Within r2SCAN+rVV10, bismuth antimonide (BiSb2) (No. 164) is found to have a net magnetic moment of 0.00 μB/atom.